First-principles data

formula & system & method & remark & in-plane normal stress of the equally strained bulk along the 3.02 Å lattice vector (positive in tension) [GPa] & in-plane normal stress of the equally strained bulk transverse to the 3.02 Å lattice vector (positive in tension) [GPa] & magnitude of σxy in the identically strained bulk (x along the 3.02 Å cell edge, y in-plane) [GPa] & diagonal component of the surface stress tensor along the 3.02 Å cell edge (tension positive) [N/m] & surface stress component perpendicular to the 3.02 Å axis (positive in tension) [N/m] & magnitude of the shear component of the surface stress along the 3.02 Å axis [N/m] \\
\hline
a free-standing (110) film of 10 cation layers cut from rock salt (Fm-3m) MgO & at +2% biaxial strain, bare & r²SCAN+rVV10 & not checked against measurements & 8.53 & 6.94 & 0.00 & -5.22 & 6.35 & 0.00 \\